Calculations on Ca6Mg5Sn (Cmmm) with DFT-r2SCAN yield a reflectance (450 nm) of 55 %, a reflectance (550 nm) of 60 %, a reflectance (633 nm) of 61 % and a reflectance (650 nm) of 62 %.
With DFT-r2SCAN, we obtain for Y$_2$RuIn$_3$ intermetallic (P6$_3$/mmc) a reflectance (450 nm) of 48 %, a reflectance (550 nm) of 50 %, a reflectance (633 nm) of 50 % and a reflectance (650 nm) of 51 %.
With DFT-r2SCAN, we obtain for Mn2Ni9As (P4/mmm) a reflectance (450 nm) of 58 %, a reflectance (550 nm) of 61 %, a reflectance (633 nm) of 62 % and a reflectance (650 nm) of 62 %.
With DFT-r2SCAN, we obtain for Y2CSb (P63/mmc) a reflectance (450 nm) of 47 %, a reflectance (550 nm) of 52 %, a reflectance (633 nm) of 48 % and a reflectance (650 nm) of 49 %.